According to r2SCAN, Zn_Si in Y2PtSi3 (P6/mmm, no. 191) (site fraction 1/12) has a D(E) averaged from about 0.4 eV below to about 0.4 eV above E_F of 0.348 states/eV per atom.